Simulation summary

| Compound | Space group | Case | Functional | Maximum refractive index over all polarization directions at a wavelength of 532 nm |
|---|---|---|---|---|
| KMgSb | No. 129 | gap: G0W0, wavelength: 532, height: 106 | r2SCAN with the gap of G₀W₀@r2SCAN, with independent particles | 2.99 |
| ScAl₃N₄ | No. 38 | - | r2SCAN with the gap of HSE06, with independent particles | 2.25 |
| GaAl2P3 | Cc | gap: G0W0, wavelength: 532, height: 106 | r2SCAN with the gap of G₀W₀@r2SCAN, with independent particles | 2.94 |
| ZnGa₂GeN₄ | No. 121 | - | r2SCAN with the gap of HSE06, with independent particles | 2.35 |
| MgGa2SnN4 | I-42m | - | r2SCAN with the gap of HSE06, with independent particles | 2.49 |